Computed values

crystal & system & theory & remark & result \\
\hline
an isolated pair of neutral V and La atoms & lowest electronic state found, classical scattering by the repulsive part of the potential, by centre-of-mass energy & scalar-relativistic PBE0 & not checked against measurements & diffusion cross-section Q⁽¹⁾ at E = 100 eV 4.32 Å²; diffusion cross-section Q⁽¹⁾ at E = 300 eV 2.74 Å²; diffusion cross-section Q⁽¹⁾ at E = 1000 eV 1.47 Å²; diffusion cross-section Q⁽¹⁾ at E = 3000 eV 0.772 Å² \\
PtF$_5$* → PtF$_4$* + F* step on the Si-terminated PtSi(011) slab (axes b < a < c) & - & harmonic transition-state theory on rev-vdW-DF2 & this method missed its lab check on barriers; the path may rise further; only an estimate, as no saddle converged; further bonds break past the saddle & log10(k$_f$/s⁻¹) at 200 °C 12.6; log10(k$_f$/s⁻¹) at 300 °C 12.6; log10(k$_f$/s⁻¹) at 400 °C 12.6; common logarithm of the rate constant of the back reaction in s⁻¹ per site, at 300 °C and unit coverages -12.9 \\
cyclo[CH2CH2CH2CHCHCH] adsorbed on Mo(321) & - & rev-vdW-DF2 & this method missed its lab check & formation energy with CH$_4$(g) and H$_2$(g) as reference states 3.35 eV \\
SiH$_2$I$_2$* → SiHI$_2$* + H* on the Si-terminated tetragonal WSi$_2$(112) surface & - & rev-vdW-DF2 & not checked against measurements & reaction energy at infinite separation of the adsorbed species -1.31 eV \\
the aqueous cleavage of the Si-N bond of SiF-NH at a corner of the cage Si4(NH)6, whose other corners bear H (a cluster model of silicon nitride) by HF with H3O⁺ & 3 further explicit waters, etchant at 1 mol/L, its parts already together, an alternative to the lowest path found, associative path & LC-ωPBE-D3(BJ)/SMD//B3LYP-D4 & this method missed its lab check; ωB97M-V's Si-N barriers are far below those from measured etch rates & maximum Gibbs energy rise from the reactants or any minimum to a later transition state at 25 °C 23.8 kJ/mol \\
180° domain wall parallel to (10-10) in Ga$_{0.917}$B$_{0.083}$N (wurtzite, P6_3mc) & zigzag inversion domain wall IDB*, one random distribution of the alloying elements, 216 sites in the model & LDA on r²SCAN+rVV10 geometries & not checked against measurements & DW energy 352 mJ/m²; average domain wall migration barrier per unit area for a one-step advance of a flat wall 562 mJ/m² \\
one Bi atom on a perfect, vacancy-free 1H-MoS$_2$ ML sheet (freestanding) & adatom at its binding site & r²SCAN+rVV10 & - & Bader charge of Bi 0.16 e; Hirshfeld atomic spin moment, Bi 2.56 Bohr magnetons; net spin magnetization 3 Bohr magnetons; shortest Bi-S distance 3.47 Å \\
NEt3 adsorbed on amorphous Si3N4 with 4.3 NH2 and 4.3 NH per nm² & associative (non-dissociative) adsorption at 0.86 nm⁻² & r²SCAN+rVV10 & one small patch, and a learned potential made the glass; the surface is metastable, as it has a lower form & surface deformation energy 0.03 eV; adsorbate contribution to the deformation energy 0.04 eV; interaction energy between the deformed adsorbate and the deformed surface -0.74 eV; non-local dispersion part of the adsorption energy -0.38 eV \\
amorphous InGaZnO4 (cooled at 270 K/ps) & Zn atom (bonded to 4 O; 3.80 Å from the defect) at interstitial H (charge -1; as a hydroxyl; nearest metals In at 2.6 Å, In at 2.7 Å, Ga at 2.8 Å, In at 2.8 Å and In at 3.0 Å) & DFT (r2SCAN) & such values missed their lab check; a learned potential made the glass; metals trap two of the electrons, and in HSE06 such forms are almost never as stable as charge +1; includes a lasting rearrangement of the glass & ⁶⁷Zn quadrupole coupling C_Q (eQV_zz/h) 21.6 MHz; η (EFG) 0.65 \\
rearranged OH-terminated amorphous SiO$_2$ with 2.8 OH/nm² replaced by F & lateral cell area of 1.45 nm² & r²SCAN+rVV10 & from a provisional projection; one patch of a glass that a learned potential made & average ICOHP of the F-Si bonds for added F coordinated to 1 Si -9.08 eV; mean ICOBI per F–Si bond, added F with 1 Si neighbors 0.68 \\
the first transition state in the aqueous cleavage of the Si-O bond of Si(OSiH3)3-OSiH3 (a cluster model of SiO2) by HF & 3 further explicit waters, etchant at 1 mol/L, associative path; at this point: Si-F forms and H transfer & B3LYP-D4/C-PCM & - & Si–O distance to the leaving group 1.684 Å; imag. freq. (abs. value) 143 cm⁻¹; silicon–fluorine separation along the forming bond 2.078 Å; angle of the bond being formed to the leaving-group bond 179 deg \\
the reaction Ti(N(CH3)2)2* → Ti(CH3NCH2)(N(CH3)2)* + H* on Si-terminated TiSi(210) (axes b < c < a) & - & harmonic transition-state theory on r²SCAN+rVV10//rev-vdW-DF2 & the same calculation in rev-vdW-DF2 missed its lab check on barriers; the barrier may be too low, as DFT didn't follow the whole path & log10(k$_f$/s⁻¹) at 200 °C 6.3; log10(k$_f$/s⁻¹) at 300 °C 7.4; log10(k$_f$/s⁻¹) at 400 °C 8.3; common logarithm of the rate constant of the back reaction in s⁻¹ per site, at 300 °C and unit coverages 7.3 \\